Simulation summary

## perovskite SrTiO3, (111) film at +1% biaxial strain, space group Cc, pseudocubic axes a ≤ b ≤ c
LDA results
remark: the same calculation in r2SCAN+rVV10 missed its lab check; functionals disagree on how polar it is; the cell is polar, so this may be a frozen ferroelectric's response; r2SCAN+rVV10 missed a lab check of how strain shifts anatase's soft mode; omits the quantum motion that keeps real SrTiO3 non-polar
frequency of the a-polarised soft phonon: 30 1/cm
frequency of the soft mode polarized along b: 30 1/cm
wavenumber of the soft transverse optical phonon polarised along c: 30 1/cm
fractional soft-mode contribution to ε_ion along a: 0.68
soft-mode fraction of the ionic dielectric constant along b: 0.13
soft-mode fraction of the ionic dielectric constant along c: 0.13